| Compound | Symmetry | Theory | N(E) within ~0.4 eV of E<sub>F</sub> [states/eV per atom] |
|---|---|---|---|
| CuSn2S4 | Fd-3m | r²SCAN | 0.380 |